Simulation summary

DFT (r2SCAN) run on KNaBa2Br6 [R3], +0.75% biaxial strain in the (0001) plane (remark: without LO-TO splitting) finished: highest Γ-point phonon frequency = 133 cm^-1
EAM (force field) run on AlPt4Ti [Cmmm], (001) biaxial strain, ε = +1% (remark: doubtful: it relaxed to a cell whose proportions differ from the given one's by over 8%; without LO-TO splitting) finished: highest Γ-point phonon frequency = 301 cm^-1